{"compound": "amorphous InGaZnO₄ with a low mass density of 4.75 g cm⁻³", "system": "In atom (bonded to 5 O; 3.60 Å from the defect) at interstitial H (charge +1; as a hydroxyl; nearest metals In at 2.7 Å, In at 2.8 Å, Zn at 2.9 Å, In at 3.2 Å and In at 3.6 Å)", "method": "HSE06 on r²SCAN geometries", "remark": "such values missed their lab check, which had only other elements; a learned potential made the glass; includes a lasting rearrangement of the glass", "C_Q (e²qQ/h) of ¹¹⁵In [MHz]": 276}